low-density a-InGaZnO4 (5.24 g/cm³) with interstitial O, at a site where it rests at charge 0 as a peroxide ion, with O bonded to Ga at 1.93 Å, Zn at 2.25 Å, In at 2.48 Å, and O bonded to Zn at 2.11 Å, In at 2.15 Å, Zn at 2.38 Å, Fermi level at the conduction band minimum, against ½O2 / HISS (remark: a learned potential made the glass; not checked against measurements, and a related check on crystals missed; a single hole may be bound too weakly; one site in one model; a lower form of another sort isn't counted) / formation energy of the defect in the -1 charge state -0.46 eV
OH-terminated α-cristobalite SiO2(101) (4.9 single Si-OH per nm²) after uptake of 0.6 HCl per nm², reaction HCl(g) → HCl(surface, split or whole), 1.63 nm² cell / RPBE//r2SCAN+rVV10 (remark: not checked against measurements) / mean reaction energy between zero coverage and this coverage -0.23 eV